First-principles data

We ran transition-state theory on ωB97M-V//r2SCAN+rVV10 on the reaction N-H* + Ru(EtCp)2 → N-Ru(EtCp)* + EtCpH (Ru(EtCp)2 = bis(ethylcyclopentadienyl)ruthenium) at a full inhibitor layer of 1,2,4-triazole (bound by triazole + NH2* → C2H2N3* + NH3; 3.4 per nm²), less one molecule per cell, on amorphous Si₃N₄ with 4.3×10¹⁴ cm⁻² NH₂ and 4.3×10¹⁴ cm⁻² NH (1.16 nm² surface unit cell, gas-phase pressure of 10 Pa) (remark: not checked against measurements; its edge-sharing tetrahedra may be unusually reactive; one patch of a glass that a learned potential made; the slab has a lower form; with estimated vibrations) and found that its lg(r_net / s⁻¹) per site, competing pathways excluded, T = 150 °C is -28.3, its lg(r_net / s⁻¹) per site, competing pathways excluded, T = 250 °C is -22.8 and its lg(r_net / s⁻¹) per site, competing pathways excluded, T = 350 °C is -19.3.
We ran transition-state theory on optB88-vdW//r2SCAN+rVV10 on the reaction MoOF4 → MoOF3* + F* at a full inhibitor layer of bis(dimethylamino)dimethylsilane (bound by SiMe2(NMe2)2 + H* → SiC4H12N* + C2H7N; 2.1 per nm²), less one molecule per cell, on amorphous SiO₂ surface bearing 4.1 OH groups per nm² (1.45 nm² surface unit cell, gas-phase pressure of 10 Pa) (remark: not checked against measurements; one patch of a glass that a learned potential made; the product can fall back, so it assumes a further step that takes 1 s; the reference layer relaxed to a lower form; the slab has a lower form; with estimated vibrations) and found that its lg(r_net / s⁻¹) per site, competing pathways excluded, T = 250 °C is -9.6, its lg(r_net / s⁻¹) per site, competing pathways excluded, T = 400 °C is -7.7 and its lg(r_net / s⁻¹) per site, competing pathways excluded, T = 550 °C is -8.2.
We ran transition-state theory on r2SCAN+rVV10 on the reaction Ru(tmm)(CO)3 → C7H5O3Ru* + H* (by C-H scission; Ru(tmm)(CO)3 = tricarbonyl(trimethylenemethane)ruthenium) at a full inhibitor layer of pyridine (bound by pyridine → pyridine*; 2.5 per nm²) on pristine Ru(0001) (1.57 nm² surface unit cell, gas-phase pressure of 10 Pa) (remark: not checked against measurements; an unconfirmed saddle; assumes that the H is carried off; the inhibitors move aside, over an unknown barrier; with estimated vibrations) and found that its lg(r_net / s⁻¹) per site, competing pathways excluded, T = 150 °C is -7.9, its lg(r_net / s⁻¹) per site, competing pathways excluded, T = 250 °C is -6.7 and its lg(r_net / s⁻¹) per site, competing pathways excluded, T = 350 °C is -5.8.
When the reaction O-[C4H12NSi]* + WF6 → O-WF5* + [C4H12NSi]F at a full inhibitor layer of bis(dimethylamino)dimethylsilane (bound by SiMe2(NMe2)2 + H* → SiC4H12N* + C2H7N; 1.8 per nm²), less one molecule per cell, on amorphous Al₂O₃ surface bearing 7.2 OH groups per nm² (1.11 nm² surface unit cell, gas-phase pressure of 10 Pa) is calculated with transition-state theory on r2SCAN+rVV10 (remark: not checked against measurements; an unconfirmed saddle; one patch of a glass that a learned potential made; other bonds change too; the slab has a lower form; with estimated vibrations), the lg(r_net / s⁻¹) per site, competing pathways excluded, T = 250 °C is 1.2, the lg(r_net / s⁻¹) per site, competing pathways excluded, T = 400 °C is 0.6 and the lg(r_net / s⁻¹) per site, competing pathways excluded, T = 550 °C is 0.3.
When the reaction Hf(MeCp)2Me(OMe) → Hf(MeCp)2(OMe)* + Me* (Hf(MeCp)2Me(OMe) = methoxo(methyl)bis(methylcyclopentadienyl)hafnium) at a full inhibitor layer of (dimethylamino)trimethylsilane (bound by SiMe3(NMe2) → SiC5H14N* + ½ H2; 2.0 per nm²), less one molecule per cell, on pristine W(110) (1.48 nm² surface unit cell, gas-phase pressure of 10 Pa) is calculated with transition-state theory on r2SCAN+rVV10 (remark: not checked against measurements; from a constrained structure, not a true saddle; the product can fall back, so it assumes a further step that takes 1 s; with estimated vibrations), the lg(r_net / s⁻¹) per site, competing pathways excluded, T = 150 °C is 3.8, the lg(r_net / s⁻¹) per site, competing pathways excluded, T = 250 °C is 3.4 and the lg(r_net / s⁻¹) per site, competing pathways excluded, T = 350 °C is 2.2.
We ran transition-state theory on optB88-vdW//r2SCAN+rVV10 on the reaction [C6H3N3]H* + RuO4 → [C6H3N3]ORuO2(OH)* at a full inhibitor layer of benzotriazole (bound by benzotriazole → C6H4N3* + ½ H2; 5.0 per nm²) on clean TiN(100) (1.78 nm² surface unit cell, gas-phase pressure of 10 Pa) (remark: not checked against measurements; from a constrained structure, not a true saddle; the adsorbed precursor is ionized, so this holds only at about one per cell; the true top may be higher; with estimated vibrations) and found that its lg(r_net / s⁻¹) per site, competing pathways excluded, T = 150 °C is 0.3, its lg(r_net / s⁻¹) per site, competing pathways excluded, T = 250 °C is -0.2 and its lg(r_net / s⁻¹) per site, competing pathways excluded, T = 350 °C is -2.0.
When the reaction O-[C3H9Si]* + MoO2Cl2 → O-MoOCl2(O[C3H9Si])* at a full inhibitor layer of (dimethylamino)trimethylsilane (bound by SiMe3(NMe2) + H* → SiC3H9* + C2H7N; 2.5 per nm²), less one molecule per cell, on amorphous HfO₂ surface bearing 6.7 OH groups per nm² (1.19 nm² surface unit cell, gas-phase pressure of 10 Pa) is calculated with transition-state theory on optB88-vdW//r2SCAN+rVV10 (remark: not checked against measurements; one patch of a glass that a learned potential made; with estimated vibrations), the lg(r_net / s⁻¹) per site, competing pathways excluded, T = 250 °C is -7.2, the lg(r_net / s⁻¹) per site, competing pathways excluded, T = 400 °C is -5.9 and the lg(r_net / s⁻¹) per site, competing pathways excluded, T = 550 °C is -5.5.
When the reaction [C5H7O2]* + Mo(PhEt)2 → [C5H7O2]Mo(PhEt)* + PhEt (Mo(PhEt)2 = bis(ethylbenzene)molybdenum) at a full inhibitor layer of acetylacetone (enol) (bound by Hacac → C5H7O2* + ½ H2; 3.3 per nm²), less one molecule per cell, on bare Mo(110) (1.54 nm² cell, gas at 10 Pa) is calculated with transition-state theory on rev-vdW-DF2//r2SCAN+rVV10 (remark: not checked against measurements; a spectator ligand has slipped on or left its metal; an upper limit; assumes that the by-product leaves freely; from a constrained structure, not a true saddle; the final products' energy is unknown; with estimated vibrations), the lg(r_net / s⁻¹) per site, competing pathways excluded, T = 150 °C is -15.3, the lg(r_net / s⁻¹) per site, competing pathways excluded, T = 250 °C is -12.8 and the lg(r_net / s⁻¹) per site, competing pathways excluded, T = 350 °C is -11.0.